Calculated properties

diamond cubic Si (Fd-3m), interstitial N, charge -1, no free-carrier scattering, 1e20 defects/cm³ by r2SCAN + T-matrix and Boltzmann transport (remark: this method missed its lab check on dopants that give free carriers; rough, as an atom is too loosely held to be harmonic; its structure depends on the supercell's size) → average inverse phonon lifetime due to defects at 1 THz 0.11 ns⁻¹, average inverse phonon lifetime due to defects at 1.5 THz 0.72 ns⁻¹, average inverse phonon lifetime due to defects at 2 THz 1.2 ns⁻¹, average inverse phonon lifetime due to defects at 3 THz 41 ns⁻¹, average inverse phonon lifetime due to defects at 4 THz 92 ns⁻¹, average inverse phonon lifetime due to defects at 6 THz 71 ns⁻¹
AlSb (F-43m), interstitial Cu, charge +1, no free-carrier scattering, 1e20 defects/cm³ by r2SCAN + T-matrix and Boltzmann transport (remark: this method missed its lab check on dopants that give free carriers; the defect's scattering is probably a little low) → average inverse phonon lifetime due to defects at 0.5 THz 0.030 ns⁻¹, average inverse phonon lifetime due to defects at 1 THz 0.81 ns⁻¹, average inverse phonon lifetime due to defects at 1.5 THz 28 ns⁻¹, average inverse phonon lifetime due to defects at 2 THz 31 ns⁻¹, average inverse phonon lifetime due to defects at 3 THz 45 ns⁻¹